When RhSm [Pm-3m] is calculated with HSE06, the average DOS within approximately ±0.2 eV of the Fermi level is 1.433 states/eV per atom, the spin polarisation near the Fermi level is 77.06 % and the largest local magnetic moment (spin contribution) is 5.737 μ_B.
When Be incorporated on the Ga sublattice in rock-salt GaN (1/27 substitution) is calculated with r2SCAN, the lattice parameter a is 4.215 Å and the change in average atomic volume is -0.101 %.